Computed values

We ran DFT-r2SCAN on triclinic RbV7O16 in P1, No. 1 and found that its bulk modulus is 29 GPa.